According to HISS, Co8W3Nb (P-4m2, tetragonal) has a net spin moment of 1.41 μ_B/atom.